crystal & space group & method & colour CIELAB (L*) & colour CIELAB (a*) & colour CIELAB (b*) & colour CIELAB (C*) \\
\hline
FeNiAl2 & P4/mmm & r2SCAN meta-GGA & 77 & -1 & 13 & 13 \\
cubic FeIr3 & Pm-3m & r2SCAN meta-GGA & 90 & -2 & 1 & 2 \\